First-principles data

## amorphous oxide with a metal composition of In:Ga:Zn = 2:1:1, 18 Zn atoms, non-defective cell, melt-quench realization 2
r2SCAN results
remark: not checked against measurements; a learned potential made the glass
standard deviation over atoms of the initial-state Zn 1s shift: 0.34 eV
lowest initial-state Zn 1s binding-energy shift (relative to their mean): -0.61 eV
highest initial-state Zn 1s binding-energy shift (relative to their mean): 0.85 eV

## amorphous oxide with a metal composition of In:Ga:Zn = 1:2:1, 18 Zn atoms, non-defective cell, melt-quench realization 1
r2SCAN results
remark: not checked against measurements; a learned potential made the glass
standard deviation over atoms of the initial-state Zn 1s shift: 0.23 eV
lowest initial-state Zn 1s binding-energy shift (relative to their mean): -0.33 eV
highest initial-state Zn 1s binding-energy shift (relative to their mean): 0.54 eV